Calculated properties

At the DFT (r2SCAN) level, RbNaPdH2 (Cmcm, No. 63) shows a volume of 19.2 A^3/atom.

At the r²SCAN+rVV10 level, RaBe2SeBr4 (P-42_1m, No. 113) shows a volume of 27.3 A^3/atom.

According to DFT (r2SCAN), AgAl3Te5 (P1, No. 1) has a volume of 31.5 A^3/atom.

According to r²SCAN+rVV10, CsNi2As2 (I4/mmm, No. 139) has a volume of 22.3 A^3/atom.

At the PBE0 level, Pb2CdF6 (I4/mmm, No. 139) shows a volume of 16.0 A^3/atom.

According to r²SCAN+D4, Bi2O2BrCl (P4mm, No. 99) has a volume of 19.9 A^3/atom.

At the r²SCAN+rVV10 level, Li2Ba2OTe2 (I4/mmm, No. 139) shows a volume of 27.6 A^3/atom.

At the r²SCAN+rVV10 level, Na4AgBr5 (R-3m, No. 166) shows a volume of 25.1 A^3/atom.

At the DFT-PBE level, PbB2O3F2 (P31m, No. 157) shows a volume of 11.1 A^3/atom.

At the DFT (r2SCAN) level, Y4Ni4Si7 (Cmcm, No. 63) shows a volume of 16.5 A^3/atom.

According to r²SCAN+U, Ba3BiFe2O9 (Pnnm) has a volume of 14.1 A^3/atom.

According to DFT (r2SCAN), RaCuO2 (Cmcm) has a volume of 17.3 A^3/atom.

According to DFT (r2SCAN), SrNi2Ge (P6_3/mmc, No. 194) has a volume of 19.0 A^3/atom.

At the DFT (r2SCAN) level, Mo2NiRuP2 (P-62m, No. 189) shows a volume of 12.8 A^3/atom.

At the DFT (r2SCAN) level, LiCaFeF6 (P-31c, No. 163) shows a volume of 12.3 A^3/atom.

According to DFT-PBE, Lu5Ni13 (R-3m, No. 166) has a volume of 14.3 A^3/atom.